TiVO4 (P21/m) was studied in r2SCAN meta-GGA, where its harmonic average of the effective mass of holes over crystal directions equals 5.958 m_0 and its largest atomic spin magnetic moment equals 0.989 μ_B.
tin tetrabromide (P2_1/c, No. 14) (shear strain of +2.25% between the [010] and [001] directions) was studied in LAK (remark: doubtful), where its harmonic average of the effective mass of holes over crystal directions equals 1.362 m_0.
In5P4As (R3m, No. 160) (shear strain of +6.75% between the [0001] and [1-100] directions) was studied in LAK, where its harmonic average of the effective mass of holes over crystal directions equals 0.194 m_0, its E_strained − E_unstrained equals 11.05 meV/atom and its shear stress τ equals 1.927 GPa.
Within r2SCAN meta-GGA, InAl2P3 (P3m1, No. 156) ((0001) biaxial strain, ε = -3.6%) is found to have a harmonic average of the effective mass of holes over crystal directions of 0.339 m_0, an E_strained − E_unstrained of 33.84 meV/atom and a ⟨σ∥⟩ (tension positive) of -7.102 GPa.
Within DFT (PBEsol), zirconium(IV) sulfide (P2_1/c, No. 14) is found to have a harmonic average of the effective mass of holes over crystal directions of 0.430 m_0.
YSc2InN4 (P2/m) was studied in r2SCAN meta-GGA, where its harmonic average of the effective mass of holes over crystal directions equals 0.437 m_0.
Within PBEsol+D3(BJ), montroydite (mercury(II) oxide) (shear strain of +2.25% between the [001] and [100] directions) is found to have a harmonic average of the effective mass of holes over crystal directions of 1.240 m_0.
Li2PbTiO4 (I-4m2, No. 119) was studied in GLLB-SC, where its harmonic average of the effective mass of holes over crystal directions equals 0.833 m_0.
cinnabar (mercuric sulfide) ((10-10) biaxial strain, ε = -1.5%) was studied in PBE+D3(BJ), where its harmonic average of the effective mass of holes over crystal directions equals 0.875 m_0, its E_strained − E_unstrained equals 1.736 meV/atom and its ⟨σ∥⟩ (tension positive) equals -0.772 GPa.
TiSi2C3 (P6_3mc, No. 186) was studied in PBEsol+SOC, where its harmonic average of the effective mass of holes over crystal directions equals 0.786 m_0.
Within DFT-LDA, LaYAl2O6 (I-42m, No. 121) (uniaxial [100] strain of -3.6%) is found to have a harmonic average of the effective mass of holes over crystal directions of 0.953 m_0.
rock-salt rubidium hydride (Fm-3m, No. 225) ((001) biaxial strain, ε = -3%) was studied in DFT (PBEsol), where its harmonic average of the effective mass of holes over crystal directions equals 0.746 m_0, its E_strained − E_unstrained equals 6.685 meV/atom and its ⟨σ∥⟩ (tension positive) equals -1.172 GPa.
Within r2SCAN meta-GGA, CdMg3O4 (P-4m2) (remark: doubtful) is found to have a harmonic average of the effective mass of holes over crystal directions of 1.393 m_0.
Within DFT (PBEsol), LaHfNO2 (I2_12_12_1, No. 24) is found to have a harmonic average of the effective mass of holes over crystal directions of 1.148 m_0.
ScVAs2Br2 (Pm, No. 6) was studied in DFT-LDA (remark: doubtful), where its harmonic average of the effective mass of holes over crystal directions equals 1.920 m_0.
Within DFT-LDA, AlBN2 (Pmm2, No. 25) (at a pressure of 2 GPa) (remark: doubtful) is found to have a harmonic average of the effective mass of holes over crystal directions of 2.482 m_0.
Within r2SCAN meta-GGA, CdHgS2 (Cm, No. 8) (uniaxial [100] strain of -0.5%) is found to have a harmonic average of the effective mass of holes over crystal directions of 0.235 m_0, an E_strained − E_unstrained of 0.110 meV/atom and a tension-positive uniaxial stress of -0.227 GPa.
Cd5ZnS5Se (P2, No. 3) (uniaxial [001] strain of -3%) was studied in DFT-LDA, where its harmonic average of the effective mass of holes over crystal directions equals 0.238 m_0.
HfGeO4 (I41/a) (-0.5% uniaxial strain along [100]) was studied in RPBE (remark: doubtful), where its harmonic average of the effective mass of holes over crystal directions equals 1.477 m_0.
Within RPBE, HfZr3O8 (P-42m, No. 111) ((110) biaxial strain, ε = -3%) (remark: doubtful) is found to have a harmonic average of the effective mass of holes over crystal directions of 1.378 m_0.
Within DFT (PBEsol), HgZnSiSe2S2 (P-4, No. 81) is found to have a harmonic average of the effective mass of holes over crystal directions of 0.580 m_0.
ZrSi2O6 (C2, No. 5) was studied in WC, where its harmonic average of the effective mass of holes over crystal directions equals 4.316 m_0.
W5S6Se4 (Cm) (-1.6% biaxial strain in the (001) plane) was studied in DFT-LDA, where its harmonic average of the effective mass of holes over crystal directions equals 0.751 m_0.
Within AM05, InBN2 (P3m1, No. 156) is found to have a harmonic average of the effective mass of holes over crystal directions of 0.367 m_0.